Calculated properties

According to DFT-r2SCAN, Fe_Si× (3-fold site) in LaFeSi₂ (space group No. 11) (32-atom supercell) (remark: doubtful: the cells may be in different spin or electronic states, so their differences needn't come from the stated change) has a DOS within ~0.4 eV of EF of 0.562 states/eV per atom, a spin polarization near EF of -17.35 % and a total magnetization of the cell of 8.024 μ_B.
At the DFT-r2SCAN level, Cd substituting for Al in FeAl2B2 (space group P4/mbm) (1 in 16) shows a DOS within ~0.4 eV of EF of 0.317 states/eV per atom, a spin polarization near EF of 6.23 %, a total magnetization of the cell of 1.697 μ_B and a max. atomic spin moment ms of 0.525 μ_B.
At the optPBE-vdW level, RuIrO4 (space group I41md) shows a DOS within ~0.4 eV of EF of 0.494 states/eV per atom.
At the DFT-PBEsol level, Cr_W in Ta₂WMn (space group No. 225) (x_Cr = 12.5%) shows a DOS within ~0.4 eV of EF of 0.636 states/eV per atom.
At the DFT-r2SCAN level, Li_Zn in ZnInSn (space group No. 216) (on 1 of 8 sublattice sites) shows a DOS within ~0.4 eV of EF of 0.383 states/eV per atom.
At the DFT-r2SCAN level, HfWTi₂O₈ (space group No. 115) shows a DOS within ~0.4 eV of EF of 0.222 states/eV per atom.
According to DFT-r2SCAN, Bi substituting for As (3-fold site) in Ca3Cu2Mn2As4 (space group P-3m1) (1 in 12) has a DOS within ~0.4 eV of EF of 0.173 states/eV per atom, a total magnetization of the cell of 0.026 μ_B and a max. atomic spin moment ms of 4.181 μ_B.
According to r2SCAN+SOC, Vac_Ti× (site 1 of 2) in Ti₃Ta₂NbRu₆ (space group No. 139) (24-atom supercell) has a DOS within ~0.4 eV of EF of 0.513 states/eV per atom.
According to DFT-r2SCAN, a neutral Pd vacancy (next to 6 Ba and 1 Rh) in Ba6RhPd2Au (space group R3) (30-atom cell) has a DOS within ~0.4 eV of EF of 0.622 states/eV per atom.
According to DFT-HSE06, Sb_Te (site 3 of 3) in a sheet of HfZr₂Se₃Te₃ (on 1 of 9 sublattice sites) has a DOS within ~0.4 eV of EF of 0.106 states/eV per atom.
At the DFT-PBEsol level, Vac_Ge× (4-fold site) in IrGe₂ (space group No. 12) (36-atom supercell) shows a DOS within ~0.4 eV of EF of 0.415 states/eV per atom.
According to DFT-PBEsol, Ge_Ga (next to 4 Bi and 4 Ga) in Ga₃Bi (space group No. 99) (on 1 of 24 sublattice sites) has a DOS within ~0.4 eV of EF of 0.443 states/eV per atom.
According to DFT-r2SCAN, P_Si (site 1 of 8) in GeSi₈C (space group No. 160) (on 1 of 32 sublattice sites) has a DOS within ~0.4 eV of EF of 0.068 states/eV per atom.
At the r2SCAN+SOC level, V₃Ga₂N (space group No. 213) shows a DOS within ~0.4 eV of EF of 0.580 states/eV per atom.
According to DFT-HSE06, Sc6Pd2GaSn3 (space group I4mm) has a DOS within ~0.4 eV of EF of 0.532 states/eV per atom and a Sc₃PdGa₂–Sc₃PdSn₂ mixing energy (P4/mmm endmembers as reference) of 9.956 meV per atom.
At the HSE03 level, Ta_Nb in Hf₂ZrNbN₄ (space group No. 25) (on 1 of 4 sublattice sites) shows a DOS within ~0.4 eV of EF of 0.286 states/eV per atom.
At the MS-PBEl level, Vac_Se× (site 8 of 8) in Pt₅SSe₈Te (space group No. 156) (45-atom supercell) shows a DOS within ~0.4 eV of EF of 0.236 states/eV per atom.
At the DFT-r2SCAN level, N_Se (6-fold site) in Ti₃Se₄ (space group No. 176) (x_N = 12.5%) shows a DOS within ~0.4 eV of EF of 0.620 states/eV per atom.
At the DFT-HSE06 level, AuCu₂Sn₃ (space group No. 164) shows a DOS within ~0.4 eV of EF of 0.268 states/eV per atom.
At the DFT-PBEsol level, MgAg₂Cu (space group No. 119) shows a DOS within ~0.4 eV of EF of 0.291 states/eV per atom.
According to DFT-r2SCAN, a neutral Sn-on-Ni antisite (site 1 of 3) in Sr2Ni4SnSb3 (space group P-4m2) (30-atom cell) has a DOS within ~0.4 eV of EF of 0.494 states/eV per atom.
At the vdW-DF3-opt1 level, Ir substituting for Pt in fluorite-type PtSn2 (space group Fm-3m) (1 in 8) (remark: doubtful) shows a DOS within ~0.4 eV of EF of 0.334 states/eV per atom.
At the WC level, Au7Ag3 (space group C2/m) shows a DOS within ~0.4 eV of EF of 0.270 states/eV per atom.
According to DFT-r2SCAN, ScAgCuIn (space group No. 216) has a DOS within ~0.4 eV of EF of 0.364 states/eV per atom.
At the DFT-HSE06 level, Ta5Ru6Ni (space group Immm) shows a DOS within ~0.4 eV of EF of 0.418 states/eV per atom.
At the DFT-r2SCAN level, Cu_Ga× in IrPdCuGa (space group No. 216) (32-atom supercell) shows a DOS within ~0.4 eV of EF of 0.521 states/eV per atom.
At the DFT-PBEsol level, Au substituting for Ti in B2 TiRu (space group Pm-3m) (1 in 16) shows a DOS within ~0.4 eV of EF of 0.380 states/eV per atom.
According to DFT-PBEsol, Ca₄HfNb₃N₈ (space group No. 166) has a DOS within ~0.4 eV of EF of 0.293 states/eV per atom, a GH of 148.6 GPa, an aggregate Young's modulus Y (VRH) of 357.4 GPa, a C11 of 412.2 GPa, a C12 of 93.42 GPa and a C13 of 101.8 GPa.
According to HSEsol, Ti₅Ga₂N₃ (space group No. 166) has a DOS within ~0.4 eV of EF of 0.352 states/eV per atom.
According to r2SCAN+SOC, Se_As (4-fold site) in Ca₂AgCu₄As₃ (space group No. 21) (on 1 of 9 sublattice sites) has a DOS within ~0.4 eV of EF of 0.277 states/eV per atom.
At the DFT-r2SCAN level, Ta12Os3Ru (space group I4/mmm) shows a DOS within ~0.4 eV of EF of 0.454 states/eV per atom and a Ta₃Ru–Ta₃Os mixing energy (P4/mmm endmembers as reference) of -0.988 meV per atom.
According to HSEsol, Vac_Si× (site 3 of 5) in Sn₃Si₅CGe₇ (space group No. 8) (48-atom supercell) has a DOS within ~0.4 eV of EF of 0.133 states/eV per atom.